With rev-vdW-DF2, we obtain for an atomic F adlayer on the Si/Ti-terminated Ti5Si3(0001) surface (10.4 F atoms/nm²) (remark: this method missed its lab check on pure metals; metastable, as a structure with one of the layer's atoms under the surface lies lower) a mean adsorption energy per F atom (F taken from gaseous HF minus ½ H2, negative if exothermic) of -1.44 eV.
Calculations on an atomic F adlayer on the Si/Ti-terminated TiSi(210) surface (axes b < c < a, 5.1 F atoms/nm²) with RPBE on rescaled rev-vdW-DF2 geometries (remark: the same calculation in rev-vdW-DF2 missed its lab check on pure metals) yield a mean adsorption energy per F atom (F taken from gaseous HF minus ½ H2, negative if exothermic) of -1.05 eV.